Computed values

DFT (PBEsol) run on TiNbC2 [P4/mmm, no. 123], neutral titanium-on-niobium antisite (TiNb), 32-atom supercell, elemental reference states (remark: doubtful) finished: formation energy E_f = -0.53 eV
optB88-vdW run on CaF2-type platinum dialuminide, neutral aluminum-on-platinum antisite (AlPt), 24-atom supercell, Al-rich conditions (remark: doubtful) finished: formation energy E_f = -0.10 eV